Q: What does DFT-PBEsol give for Bi_2 on clean RuAl(110) (lowest form found, unreacted with the surface) (remark: the same calculation in r2SCAN+rVV10 missed its lab check)?
A: The average adatom–adatom binding energy per atom of the cluster, isolated-adatom reference (positive = attractive) is 0.05 eV, the single-atom removal energy, referenced to an isolated adatom on the surface is 0.10 eV and the E_bind per atom, free-atom reference (positive = stable) is 4.25 eV.

Task: estimate the DFT-PBEsol result for Mg_5 cluster on bare TiSi₂(001) with the C54 (Strukturbericht) structure (lowest form found, unreacted with the surface) (remark: the same calculation in r2SCAN+rVV10 missed its lab check; rests on an intact structure that is metastable against reacting with the surface; the thin slab distorts; the surface is metastable, as it has a lower form).
Answer: average adatom–adatom binding energy per atom of the cluster, isolated-adatom reference (positive = attractive) 0.48 eV, single-atom removal energy, referenced to an isolated adatom on the surface 0.59 eV, per-atom energy with the bulk metal as zero 0.06 eV, E_bind per atom, free-atom reference (positive = stable) 1.65 eV and E_frag (3 + 2 atoms, fragments adsorbed) 0.69 eV

Task: estimate the RPBE result for Pd_5 on clean ZrN(100) (lowest form found, unreacted with the surface) (remark: the same calculation in r2SCAN+rVV10 missed its lab check; the program warned about an electronic state).
Answer: average adatom–adatom binding energy per atom of the cluster, isolated-adatom reference (positive = attractive) 0.46 eV, single-atom removal energy, referenced to an isolated adatom on the surface 0.66 eV, E_bind per atom, free-atom reference (positive = stable) 2.82 eV and E_frag (3 + 2 atoms, fragments adsorbed) 0.91 eV

Q: What does DFT-PBEsol give for a 2-atom Bi nanocluster on the CH₃-capped Si(111) surface, one CH₃ per top Si atom (lowest form found, unreacted with the surface) (remark: the same calculation in r2SCAN+rVV10 missed its lab check)?
A: The average adatom–adatom binding energy per atom of the cluster, isolated-adatom reference (positive = attractive) is 1.52 eV, the single-atom removal energy, referenced to an isolated adatom on the surface is 3.05 eV and the E_bind per atom, free-atom reference (positive = stable) is 1.58 eV.

Task: estimate the DFT-PBEsol result for Mg_3/1T-PtSe₂ (monolayer) (lowest form found, unreacted with the surface) (remark: the same calculation in r2SCAN+rVV10 missed its lab check; rests on an intact structure that is metastable against reacting with the surface).
Answer: average adatom–adatom binding energy per atom of the cluster, isolated-adatom reference (positive = attractive) 0.10 eV, single-atom removal energy, referenced to an isolated adatom on the surface 0.30 eV, per-atom energy with the bulk metal as zero 0.66 eV and E_bind per atom, free-atom reference (positive = stable) 1.06 eV

Q: What does rev-vdW-DF2 give for a supported W_5 cluster on a single layer of WS₂ (lowest form found, unreacted with the surface) (remark: the same calculation in r2SCAN+rVV10 missed its lab check; the intact adatom is only metastable; rests on an intact structure that is metastable against reacting with the surface)?
A: The average adatom–adatom binding energy per atom of the cluster, isolated-adatom reference (positive = attractive) is 3.65 eV and the single-atom removal energy, referenced to an isolated adatom on the surface is 4.37 eV.

Task: estimate the HSE06+D3(BJ)//r2SCAN+rVV10 result for an adsorbed In 4-mer on clean rutile-type TiO₂(110) (lowest form found, unreacted with the surface) (remark: the same calculation in r2SCAN+rVV10 missed its lab check; a larger cell may hold a lower, longer shape; the program warned about an electronic state; depends on the slab's thickness).
Answer: average adatom–adatom binding energy per atom of the cluster, isolated-adatom reference (positive = attractive) -0.15 eV, E_bind per atom, free-atom reference (positive = stable) 2.24 eV and E_frag (2 + 2 atoms, fragments adsorbed) -0.43 eV

Q: What does RPBE give for Au_4 on clean NiAl(110) (lowest form found, unreacted with the surface) (remark: the same calculation in r2SCAN+rVV10 missed its lab check; a larger cell may hold a lower, longer shape)?
A: The average adatom–adatom binding energy per atom of the cluster, isolated-adatom reference (positive = attractive) is 0.03 eV, the single-atom removal energy, referenced to an isolated adatom on the surface is 0.06 eV, the per-atom energy with the bulk metal as zero is -0.18 eV, the E_bind per atom, free-atom reference (positive = stable) is 2.64 eV and the E_frag (2 + 2 atoms, fragments adsorbed) is 0.08 eV.

Q: What does r2SCAN+rVV10 give for a supported cluster of 2 zinc atoms on bare β-Mo₂N(001) (lowest form found, unreacted with the surface) (remark: this method missed its lab check; the slab's magnetism may be an artefact)?
A: The average adatom–adatom binding energy per atom of the cluster, isolated-adatom reference (positive = attractive) is -0.19 eV, the single-atom removal energy, referenced to an isolated adatom on the surface is -0.39 eV, the per-atom energy with the bulk metal as zero is 0.08 eV and the E_bind per atom, free-atom reference (positive = stable) is 1.60 eV.

Q: What does DFT-PBEsol give for a supported cluster of 3 tin atoms on bare β-Si₃N₄(0001) (lowest form found, unreacted with the surface) (remark: the same calculation in r2SCAN+rVV10 missed its lab check; a cluster changed between flat and heaped in this method; the surface is metastable, as it has a lower form)?
A: The average adatom–adatom binding energy per atom of the cluster, isolated-adatom reference (positive = attractive) is 0.39 eV and the single-atom removal energy, referenced to an isolated adatom on the surface is 0.71 eV.

Task: estimate the HSE06+D3(BJ)//r2SCAN+rVV10 result for a 4-atom W nanocluster on the clean (10-10) face of wurtzite-type ZnO (lowest form found, unreacted with the surface) (remark: the same calculation in r2SCAN+rVV10 missed its lab check; rests on an intact structure that is metastable against reacting with the surface; the program warned about an electronic state).
Answer: average adatom–adatom binding energy per atom of the cluster, isolated-adatom reference (positive = attractive) 2.18 eV

Task: estimate the rev-vdW-DF2 result for Cu_2 cluster on the clean m-WO₃(001) surface (lowest form found, unreacted with the surface) (remark: the same calculation in r2SCAN+rVV10 missed its lab check).
Answer: average adatom–adatom binding energy per atom of the cluster, isolated-adatom reference (positive = attractive) -0.46 eV, single-atom removal energy, referenced to an isolated adatom on the surface -0.91 eV, per-atom energy with the bulk metal as zero 0.92 eV and E_bind per atom, free-atom reference (positive = stable) 2.68 eV

Task: estimate the RPBE result for Pd_4 on O-terminated TiN(111), O filling every site of the next N layer (lowest form found, unreacted with the surface) (remark: the same calculation in r2SCAN+rVV10 missed its lab check; an idealized termination).
Answer: average adatom–adatom binding energy per atom of the cluster, isolated-adatom reference (positive = attractive) 0.77 eV, single-atom removal energy, referenced to an isolated adatom on the surface 1.87 eV, E_bind per atom, free-atom reference (positive = stable) 1.63 eV and E_frag (2 + 2 atoms, fragments adsorbed) 2.60 eV

Q: What does DFT-PBEsol give for Ti_3 supported on hydroxylated α-Al₂O₃ (0001) with 15.3 bridging OH/nm² (lowest form found, including any reaction with the surface) (remark: the same calculation in r2SCAN+rVV10 missed its lab check; includes the adatoms' reaction with the surface's H; it reacts with the surface, and a lower structure may well be missing)?
A: The average adatom–adatom binding energy per atom of the cluster, isolated-adatom reference (positive = attractive) is -0.92 eV.

Task: estimate the DFT-PBEsol result for Mn_3 on clean MgO(100) (lowest form found, unreacted with the surface) (remark: the same calculation in r2SCAN+rVV10 missed its lab check).
Answer: average adatom–adatom binding energy per atom of the cluster, isolated-adatom reference (positive = attractive) 0.74 eV, single-atom removal energy, referenced to an isolated adatom on the surface 1.43 eV and E_bind per atom, free-atom reference (positive = stable) 1.79 eV

Task: estimate the rev-vdW-DF2 result for Fe_6/1T-HfS₂ (monolayer) (lowest form found, unreacted with the surface) (remark: the same calculation in r2SCAN+rVV10 missed its lab check; rests on an intact structure that is metastable against reacting with the surface).
Answer: average adatom–adatom binding energy per atom of the cluster, isolated-adatom reference (positive = attractive) -0.28 eV, single-atom removal energy, referenced to an isolated adatom on the surface -0.05 eV, per-atom energy with the bulk metal as zero 1.42 eV, E_bind per atom, free-atom reference (positive = stable) 3.61 eV, E_frag (4 + 2 atoms, fragments adsorbed) 0.22 eV and E_frag (3 + 3 atoms, fragments adsorbed) 0.06 eV

Task: estimate the DFT-PBEsol result for Pt_2 adsorbed on the (2×1) O/W(110) surface with 0.50 ML O in triply coordinated sites (lowest form found, unreacted with the surface) (remark: the same calculation in r2SCAN+rVV10 missed its lab check; rests on an intact structure that is metastable against reacting with the surface).
Answer: average adatom–adatom binding energy per atom of the cluster, isolated-adatom reference (positive = attractive) 0.08 eV, single-atom removal energy, referenced to an isolated adatom on the surface 0.16 eV and per-atom energy with the bulk metal as zero 0.31 eV

Q: What does r2SCAN+rVV10 give for the clean distorted cubic TaN(100) surface with an adsorbed Zn_3 cluster (lowest form found, unreacted with the surface) (remark: this method missed its lab check; the slab's magnetism may be an artefact; a soft, vacancy-free slab, unlike the real crystal)?
A: The average adatom–adatom binding energy per atom of the cluster, isolated-adatom reference (positive = attractive) is 0.29 eV, the single-atom removal energy, referenced to an isolated adatom on the surface is 0.57 eV, the per-atom energy with the bulk metal as zero is 0.59 eV and the E_bind per atom, free-atom reference (positive = stable) is 1.10 eV.

Task: estimate the DFT-PBEsol result for Nb5/Mo(110) (lowest form found, unreacted with the surface) (remark: the same calculation in r2SCAN+rVV10 missed its lab check).
Answer: average adatom–adatom binding energy per atom of the cluster, isolated-adatom reference (positive = attractive) 0.59 eV, single-atom removal energy, referenced to an isolated adatom on the surface 0.50 eV, per-atom energy with the bulk metal as zero 0.27 eV and E_frag (3 + 2 atoms, fragments adsorbed) 0.93 eV

Q: What does rev-vdW-DF2 give for a cluster of 3 gold atoms on hydroxylated monoclinic HfO₂(-111) with 2.3 terminal OH per nm² and 2.3 bridging OH per nm² (lowest form found, unreacted with the surface) (remark: the same calculation in r2SCAN+rVV10 missed its lab check)?
A: The average adatom–adatom binding energy per atom of the cluster, isolated-adatom reference (positive = attractive) is 1.03 eV, the single-atom removal energy, referenced to an isolated adatom on the surface is 0.65 eV, the per-atom energy with the bulk metal as zero is 1.36 eV and the E_bind per atom, free-atom reference (positive = stable) is 2.01 eV.

Q: What does DFT-PBEsol give for Zn_6 on clean TiC(100) (lowest form found, unreacted with the surface) (remark: the same calculation in r2SCAN+rVV10 missed its lab check; a larger cell may hold a lower, longer shape)?
A: The average adatom–adatom binding energy per atom of the cluster, isolated-adatom reference (positive = attractive) is 0.87 eV, the single-atom removal energy, referenced to an isolated adatom on the surface is 0.97 eV, the per-atom energy with the bulk metal as zero is 0.33 eV, the E_bind per atom, free-atom reference (positive = stable) is 1.26 eV, the E_frag (4 + 2 atoms, fragments adsorbed) is 0.93 eV and the E_frag (3 + 3 atoms, fragments adsorbed) is 1.10 eV.

Q: What does r2SCAN+rVV10 give for Sn_4/1T-SnS₂ (monolayer) (lowest form found, unreacted with the surface) (remark: this method missed its lab check)?
A: The average adatom–adatom binding energy per atom of the cluster, isolated-adatom reference (positive = attractive) is 0.44 eV, the single-atom removal energy, referenced to an isolated adatom on the surface is 0.94 eV, the E_bind per atom, free-atom reference (positive = stable) is 2.76 eV and the E_frag (2 + 2 atoms, fragments adsorbed) is 1.47 eV.

Q: What does r2SCAN+rVV10 give for a 3-atom Fe cluster on Cu(111) (lowest form found, unreacted with the surface) (remark: this method missed its lab check)?
A: The average adatom–adatom binding energy per atom of the cluster, isolated-adatom reference (positive = attractive) is 0.50 eV, the single-atom removal energy, referenced to an isolated adatom on the surface is 1.16 eV, the per-atom energy with the bulk metal as zero is 1.37 eV and the E_bind per atom, free-atom reference (positive = stable) is 3.52 eV.

Q: What does r2SCAN+rVV10 give for a 2-atom Sn cluster on bare TaC(100) (lowest form found, unreacted with the surface) (remark: this method missed its lab check)?
A: The average adatom–adatom binding energy per atom of the cluster, isolated-adatom reference (positive = attractive) is 0.04 eV, the single-atom removal energy, referenced to an isolated adatom on the surface is 0.07 eV and the E_bind per atom, free-atom reference (positive = stable) is 3.73 eV.